First-principles data

ωB97X-D3(BJ) gives gaseous WO2(CH3)2 a dipole moment μ of 3.90 D.